DFT results

atomic F adsorbed on Al/Cu-terminated η2-CuAl(001) (axes b < c < a) by detailed balance with unit sticking on r²SCAN+rVV10//rev-vdW-DF2 (remark: the same calculation in rev-vdW-DF2 missed its lab check on binding energies) -> log10 k_des (s⁻¹) at 200 °C -45.5, log10 k_des (s⁻¹) at 300 °C -35.1, log10 k_des (s⁻¹) at 400 °C -27.7
Rh(CH2CHCH2)3 adsorbed on Rh(100) by detailed balance with unit sticking on r²SCAN+rVV10//rev-vdW-DF2 (remark: the same calculation in rev-vdW-DF2 missed its lab check on binding energies; a bond is so stretched that an adsorbate may be little more than its pieces) -> log10 k_des (s⁻¹) at 200 °C -35.5, log10 k_des (s⁻¹) at 300 °C -26.2, log10 k_des (s⁻¹) at 400 °C -19.6
CH3N(CH3)CH2C(CH3)O* on Al-terminated Ni2Al3(10-11) by detailed balance with unit sticking on r²SCAN+rVV10//rev-vdW-DF2 (remark: the same calculation in rev-vdW-DF2 missed its lab check on binding energies) -> log10 k_des (s⁻¹) at 200 °C -14.4, log10 k_des (s⁻¹) at 300 °C -8.3, log10 k_des (s⁻¹) at 400 °C -4.1
Al(CH3CH(CH2)CH3)2F(ads) on NiAl(100) (Al termination) by detailed balance with unit sticking on RPBE//rev-vdW-DF2 (remark: the same calculation in rev-vdW-DF2 missed its lab check on binding energies; some starts fell apart, so it may be short-lived) -> log10 k_des (s⁻¹) at 200 °C 8.6, log10 k_des (s⁻¹) at 300 °C 10.4, log10 k_des (s⁻¹) at 400 °C 11.6
IrF3 adsorbed on Ir(100) by detailed balance with unit sticking on RPBE//rev-vdW-DF2 (remark: the same calculation in rev-vdW-DF2 missed its lab check on binding energies) -> log10 k_des (s⁻¹) at 200 °C -16.4, log10 k_des (s⁻¹) at 300 °C -10.4, log10 k_des (s⁻¹) at 400 °C -6.2
SiF3N(CH3)2 on Si/Ti-terminated Ti5Si3(0001) by detailed balance with unit sticking on r²SCAN+rVV10//rev-vdW-DF2 (remark: the same calculation in rev-vdW-DF2 missed its lab check on binding energies; run without spin, with rev-vdW-DF2's change with spin added; the program warned about an electronic state) -> log10 k_des (s⁻¹) at 200 °C -4.8, log10 k_des (s⁻¹) at 300 °C -0.7, log10 k_des (s⁻¹) at 400 °C 2.2
Mo(N(CH3)2)4 on Si-terminated Mo5Si3(110) by detailed balance with unit sticking on optB88-vdW//rev-vdW-DF2 (remark: the same calculation in rev-vdW-DF2 missed its lab check on binding energies; some starts fell apart, so it may be short-lived) -> log10 k_des (s⁻¹) at 200 °C -4.6, log10 k_des (s⁻¹) at 300 °C -0.1, log10 k_des (s⁻¹) at 400 °C 3.1
cyclo[CH2CH2CH2CH2CH2CH2] on the Mo/Si-terminated tetragonal MoSi2(110) surface by detailed balance with unit sticking on r²SCAN+rVV10//rev-vdW-DF2 (remark: the same calculation in rev-vdW-DF2 missed its lab check on binding energies) -> log10 k_des (s⁻¹) at 200 °C 8.5, log10 k_des (s⁻¹) at 300 °C 9.7, log10 k_des (s⁻¹) at 400 °C 10.5
AlCpCl2 adsorbed on Al-terminated D023-ZrAl3(110) by detailed balance with unit sticking on optB88-vdW//rev-vdW-DF2 (remark: the same calculation in rev-vdW-DF2 missed its lab check on binding energies) -> log10 k_des (s⁻¹) at 200 °C -6.7, log10 k_des (s⁻¹) at 300 °C -2.5, log10 k_des (s⁻¹) at 400 °C 0.4
CH3Br adsorbed on Si/Ti-terminated C54-TiSi2(131) (axes a < b < c) by detailed balance with unit sticking on rev-vdW-DF2 (remark: this method missed its lab check on binding energies) -> log10 k_des (s⁻¹) at 200 °C 5.3, log10 k_des (s⁻¹) at 300 °C 7.0, log10 k_des (s⁻¹) at 400 °C 8.1